At the r2SCAN+rVV10 level, a freestanding HfO2 membrane with (210) faces and 8 cation layers, derived from the antipolar orthorhombic Pbca polymorph (indices for (a, b, c) = (10.0, 5.2, 5.0) Å, 3 H2O(ads) per 73 Å² on each side) (remark: not checked against measurements) shows an E − E_ref (ref.: bulk monoclinic P21/c with isolated H2O at 0 K) of 218.3 meV per cation and an energy of the parent bulk crystal relative to the bulk monoclinic (P21/c) phase of 24.0 meV per cation.
According to DD-PBE0 on HSE06 geometries, a Na–C defect pair (Na_i–C_Si) in low quartz (O2Si) (charge 0, spin 1/2, about C1 symmetry, nucleus: O with 1 C at 1.37 Å, 1 Si at 1.65 Å and 1 Na at 2.77 Å, 1.37 Å from the atom with the most spin) has an a_iso(¹⁷O) of -7.33 MHz, an anisotropic ¹⁷O hyperfine coupling constant b (A∥ = a + 2b) of -16.3 MHz, a ¹⁷O NQCC of -9.27 MHz and a spin-up minus spin-down electron count in the atom's Voronoi cell of 0.081 electrons.